DFT results

Q: What does r2SCAN, from the optical spectrum give for YGa2 in P6/mmm?
A: The free-carrier plasma frequency ωp is 4.77 eV.

Q: What does r2SCAN+D4 give for Al2BiTe2 in R-3m, No. 166?
A: The calculated E_gap is 0.09 eV.

Q: What does DFT-r2SCAN give for CeBaCl3F3 in P-6, No. 174?
A: The high-frequency dielectric constant ε∞ (r2SCAN) is 4.23.

Task: estimate the anisotropic Eliashberg theory in r2SCAN result for InTl2 in I4/mmm, No. 139.
Answer: superconducting transition temperature from anisotropic Eliashberg theory with the r2SCAN functional 3.9 K

Q: What does DFT-PBE give for Sn3Ca in Pm-3m, No. 221?
A: The net magnetic moment μ is 0.00 μ_B/atom.

In experiments on NaI (Fm-3m), the band gap is 5.8 eV.
Task: estimate the DD-RSH-CAM with spin-orbit coupling result for sodium iodide (NaI) in P63/mmc, No. 194.
Answer: calculated E_gap 6.17 eV

Task: estimate the DFT-r2SCAN result for Ru3B5 in P-6m2, No. 187.
Answer: E_form -0.33 eV/atom

Q: What does DFT-r2SCAN give for ZnScLiP2 in P3m1, No. 156?
A: The crystallographic density Dx is 3.54 g/cc, the signed distance to the hull of all other phases (positive above) is 54 meV/atom and the cohesion energy is 3.79 eV/atom.